DFT results

[HSE06 on r²SCAN geometries] low-density a-InGaZnO₄ model with ρ = 4.75 g·cm⁻³, In atom (neighbours O at 2.11, 2.11, 2.15, 2.16 and 2.24 Å; nearest metal Zn at 2.92 Å; 2.5 Å from the defect) at interstitial H (charge 0; as H on metal; nearest metals In at 2.3 Å, In at 2.5 Å, In at 2.6 Å, Ga at 2.7 Å and In at 2.8 Å) (remark: a learned potential made the glass; the structure isn't a minimum in HSE06; this form is never the stable one in HSE06): s-orbital spin population in the atom's PAW sphere = -0.005 electrons, p spin population ρp inside the atom's PAW sphere = -0.004 electrons, local d spin magnetization in the PAW sphere = 0.002 electrons
[HSE06-D3(BJ)//r²SCAN+rVV10] hydrogen-terminated silicon (111) with one Si-H bond per top-layer atom, etch step (*Si)Si(OH)3 + H2O(g) → *SiH + Si(OH)4(g) (H2O breaking the last Si-Si back bond; once the site has reacted with 2 H2O), 1.15 nm² cell (remark: r2SCAN+rVV10 missed its lab check on barriers): activation energy from the adsorbed state = 1.39 eV, transition state energy ETS referenced to the free reactants = 0.92 eV
[transition-state theory on r²SCAN+rVV10] clean Ru(0001) surface, reaction [C2H2N3]H* + Hf(NMe2)4 → [C2H2N3]Hf(NMe2)3* + HNMe2 (Hf(NMe2)4 = tetrakis(dimethylamido)hafnium) at a full inhibitor layer of 1,2,4-triazole (bound by triazole → C2H3N3*; 3.8 per nm²), less one molecule per cell,, 1.57 nm² cell, gas at 10 Pa (remark: not checked against measurements; from a constrained structure, not a true saddle; the top may be a constrained point on the way into the layer; with estimated vibrations): log10 of the frequency factor for reaction of the adsorbed molecule in s⁻¹ at 250 °C = 9.0, log10 of the forward rate constant from the adsorbed state (s⁻¹) at 250 °C = 9.8, base-10 logarithm of the reverse rate coefficient in s⁻¹ at 250 °C = 4.2, log10 of the reactive sticking probability at 250 °C = -0.4
[DFT-r2SCAN] amorphous multicomponent oxide with In, Ga and Zn cations in a mole ratio of 2:1:2, Ga atom (neighbours O at 1.81, 1.84 and 1.84 Å; H at 1.65 Å; nearest metal Zn at 3.12 Å; 1.65 Å from the defect) at an O vacancy holding one H (charge -1; as H on metal; the missing O was bonded to 1 In, 1 Ga and 1 Zn; nearest metals Ga at 1.8 Å, Zn at 2.0 Å, In at 2.5 Å, Zn at 3.0 Å and Zn at 3.3 Å) (remark: such values missed their lab check; a learned potential made the glass; it may ionize in a larger cell; metals trap two of the electrons, and in HSE06 such forms are almost never as stable as charge +1; includes a lasting rearrangement of the glass): ⁷¹Ga quadrupole coupling C_Q (eQV_zz/h) = 11.7 MHz, asymmetry parameter of the nuclear quadrupole interaction = 0.18
[ωB97M-V/SMD//B3LYP-D4 with no outer waters] PbCl(H₂O)₃+ + Cl- = PbCl₂(H₂O) + 2 H₂O (aqueous) (remark: this method missed its lab check; the method's mean absolute error on like measurements is 8.1 log units): base-10 logarithm of the binding constant K at 25 °C = 8.6, standard Gibbs energy of reaction (ΔrG°) at 25 °C = -49.0 kJ mol⁻¹
[transition-state theory on rev-vdW-DF2//r²SCAN+rVV10] clean Si(001)-2x1, Ge top layer, reaction SiH3CH3(g) → SiH2CH3* + H* (dissociative adsorption) at the two atoms of one dimer (bare Ge and bare Ge), 2.36 nm² cell (remark: r2SCAN+rVV10 missed its lab check on barriers): log₁₀ of the first-order rate constant for reaction from the adsorbed state, in s⁻¹, at 800 °C = 9.1, log₁₀ of the first-order rate constant for reaction from the adsorbed state, in s⁻¹, at 1000 °C = 9.6
[harmonic transition-state theory on RPBE//rev-vdW-DF2] the reaction SiIN(C(CH3)(NCH3))(CH3)* → SiN(C(CH3)(NCH3))(CH3)* + I* on Ni-terminated δ-Ni2Si(100) (axes b < a < c) (remark: an adsorbate has partly split): log10 kf(200 °C) in s⁻¹ = 12.0, log10 kf(300 °C) in s⁻¹ = 12.0, log10 kf(400 °C) in s⁻¹ = 12.1
[transition-state theory on ωB97M-V//r²SCAN+rVV10] amorphous Al₂O₃ with 7.2 OH per 100 Å² of surface, reaction O-H* + Hf(NMe2)4 → O-Hf(NMe2)3* + HNMe2 (Hf(NMe2)4 = tetrakis(dimethylamido)hafnium) at a full inhibitor layer of ethanol (bound by EtOH + OH* → C2H5O* + H2O; 5.4 per nm²), less one molecule per cell,, 1.11 nm² cell, gas at 10 Pa (remark: not checked against measurements; from a constrained structure, not a true saddle; one patch of a glass that a learned potential made; the slab has a lower form; with estimated vibrations): lg(r_net / s⁻¹) per site, competing pathways excluded, T = 150 °C = -11.9, lg(r_net / s⁻¹) per site, competing pathways excluded, T = 250 °C = -10.7, lg(r_net / s⁻¹) per site, competing pathways excluded, T = 350 °C = -9.8
[r²SCAN+rVV10] β-Si₃N₄(0001) with OH and NH coverages of 6.0 and 6.0 nm⁻², etch step (*N)2(*NH)Si(OH) + HF(g) → (*N)2(*NH)SiF + H2O(g) (HF replacing OH, with a neighbouring group of the surface as the proton's relay), 1.50 nm² cell (remark: the saddle covers only a later part of the step; the surface is metastable, as it has a lower form): ZPE(TS) − ZPE(adsorbed reactant) = 0.01 eV, ΔE_ZPE of the transition state vs. separated reactants = 0.09 eV
[rev-vdW-DF2] the reaction Al(iPr-amd)(CH3)2* → Al(iPr-amd)(CH3)* + CH3* on Al-terminated θ-CuAl2(001), iPr-amd: N,N'-diisopropylacetamidinate (remark: this method puts whole depositions too far uphill): ΔE_rxn (species adsorbed separately) = -0.33 eV
[r²SCAN+rVV10] gaseous propionic acid (EtCOOH), C atom (bonded to 3 H and C), isolated molecule: carbon–hydrogen bond length = 1.09 Å, bonded C–C distance = 1.52 Å
[B2GP-PLYP-D3(BJ)//ωB97X-D3(BJ)] gas-phase dissociative electron attachment e⁻ + SnF(dmamp) → Sn(dmamp)⁻ (rearranged) + F, dmamp: 1-dimethylamino-2-methyl-2-propoxo (remark: not checked against measurements): thermodynamic energy threshold E_thr at 0 K = 5.14 eV
[ωB97M-V//ωB97X-D3(BJ)] reactant-side complex (gas-phase protolysis, MoCl₄ + N₂H₄ → Mo(NH₂NH)Cl₃ + HCl), triplet (remark: not checked against measurements): relative enthalpy ΔH at 298 K (isolated reactants taken as zero) = -118.3 kJ mol⁻¹
[DFT-PBEsol] Hf₃Ge₂ in #127, r2SCAN structure: ρλ along the a axis at constant λ = 17.1 ×10⁻¹⁶ Ω m², ρ₀λ product along c (constant mean free path approximation) = 12.1 ×10⁻¹⁶ Ω m², product of bulk resistivity and electron mean free path ρ0λ (constant λ, conductivity averaged over directions) = 15.0 ×10⁻¹⁶ Ω m²
[HSE06 (partly with r²SCAN force constants) + T-matrix and Boltzmann transport] cubic diamond (carbon), Fe interstitial, charge -1, 1 unpaired electron, no free-carrier scattering (remark: the same calculation in r2SCAN missed its lab check on dopants that give free carriers; leaves out scattering by the defect's spin or reorientation; rough, as it's largely extrapolated to long waves; rough, as its spin state depends on the k-points): κL at 300 K with 1 × 10²¹ defects/cm³ = 72.9 W/m·K
[LAK on r²SCAN geometries] amorphous In-Ga-Zn oxide (In:Ga:Zn = 4:1:1), In atom (bonded to 5 O; 3.80 Å from the defect) at interstitial H (charge -1; as H on metal; nearest metals Zn at 1.8 Å, In at 1.8 Å, In at 2.8 Å, Ga at 2.9 Å and In at 3.0 Å) (remark: such values missed their lab check, which had only other elements; a learned potential made the glass; usually not the lowest form at this charge): nuclear quadrupole interaction constant C_Q(¹¹⁵In) = 314 MHz